Computed values

Calculations on cubic Rb2KInF6 with WC yield a calculated energy band gap of 5.50 eV.
Calculations on Nb4AlN5 in R-3m with MACE-MPA-0 (machine-learned potential) yield a B_0 of 291 GPa.
With LDA, we obtain for MgCdPb2O4 in P4mm (at 2 GPa) an atomic volume of 15.6 Å³/atom.
With PBE+D3(BJ), we obtain for SnPtS4 in P2/m (-1% biaxial strain in the (100) plane) a longest center-to-vertex distance in the Sn coordination polyhedron of 2.568 Å and a lattice strain Δd/d_0 of the (100) planes of 1.479 %.